DFT results

formula & space group & system & functional & remark & result \\
\hline
TlP$_{5}$ & Pmc2$_{1}$ & Se incorporated on the P sublattice (SeP) (site 4 of 8), 1 in every 20 substituted & HSE & - & calculated largest gap near E$_{F}$ 0.676 eV; calculated HOMO-LUMO energy gap ΔE$_{HL}$ 0.000 eV \\
MnCo$_{2}$Al & Fm$\bar{3}$m & Ni incorporated on the Co sublattice (NiCo), doped with 25% nickel & HSE & doubtful: the cell isn't fully relaxed & density of states within about 0.4 eV of the Fermi energy 0.409 states/eV per atom; spin polarization P close to the Fermi level -35.07 %; net μ$_{spin}$ per cell 12.02 Bohr magnetons; maximum local spin moment 3.828 Bohr magnetons \\
KRh$_{2}$As$_{2}$(101) surface & I4/mmm & 11.4-Å-thick slab & MS0 & - & density of states within about 0.2 eV of the Fermi energy 0.437 states/eV per atom \\
FrRb$_{3}$Te$_{2}$ & P$\bar{4}$m2 & neutral missing Te atom (VTe), 24 atoms/cell & DD-RSH-CAM & - & calculated largest gap near E$_{F}$ 1.663 eV; calculated HOMO-LUMO energy gap ΔE$_{HL}$ 1.559 eV \\
Ca$_{2}$Rh$_{2}$Sb & C2/c & - & PET-OMat-S (machine-learned potential) & - & enthalpy of formation -0.68 eV/atom \\
WRh$_{2}$Cu(100) surface & I4/mmm & 9.6-Å-thick slab & r2SCAN+SOC & - & E$_{surf}$ 2.83 J m⁻² \\
ordered Mg$_{0.4}$Cd$_{0.4}$Hg$_{0.2}$S(010) surface & Cm & 4.1-Å-thick slab & GGA-PBEsol & - & E$_{surf}$ 0.40 J m⁻² \\
La$_{3}$Pt$_{7}$Ag$_{2}$ & C2/m & neutral missing La atom (VLa) (20-fold site), 36 atoms/cell & HSE & - & density of states within about 0.4 eV of the Fermi energy 0.407 states/eV per atom \\
InSiTe$_3$ & P$\bar{3}$1m & erbium dopant on an indium site, 1 in 6 & HISS & doubtful & calculated largest gap near E$_{F}$ 1.153 eV; calculated HOMO-LUMO energy gap ΔE$_{HL}$ 1.153 eV \\
Co$_{5}$Al & P$\bar{6}$2m & - & GGA-PBEsol & - & elastic stiffness c13 118.0 GPa; elastic stiffness c33 392.5 GPa; elastic stiffness c44 75.32 GPa; maximum local spin moment 1.435 Bohr magnetons; Poisson's ratio (Voigt–Reuss–Hill average) 0.323; aggregate compressional wave velocity V$_{P}$ 6.271 km s⁻¹ \\
Ti$_{6}$AuAs$_{2}$(10$\bar{1}$0) surface & P$\bar{6}$2m & 18.2-Å-thick slab & HISS & doubtful: it includes the strain energy of another functional's geometry & E$_{surf}$ 2.18 J m⁻² \\
Sc$_{3}$RhGaAl$_{2}$SnGe & Pm & - & HSE & - & mean atomic volume 18.3 Å3/atom \\
SnGe3 & R3m & neutral Sn interstitial, 32-atom cell, Ge-rich & r2SCAN+rVV10 & - & formation energy E$_{f}$ 2.76 eV \\
Ge2Si5C & Cm & (010) surface, 3.7 Å film & HSE & doubtful: it includes the strain energy of another functional's geometry & E$_{surf}$ 0.97 J m⁻² \\
Hf$_{2}$Ta$_{2}$NbC$_{5}$ & I4/mmm & - & HSE & doubtful: it includes the strain energy of another functional's geometry & enthalpy of formation -0.87 eV/atom \\
Sr$_{2}$Pt$_{3}$PdAl$_{4}$ & P$\bar{4}$m2 & neutral Al-on-Pt antisite defect (AlPt) (4-fold site), 30-atom cell, chemical potentials of the pure elements & r²SCAN & - & formation energy E$_{f}$ 2.09 eV \\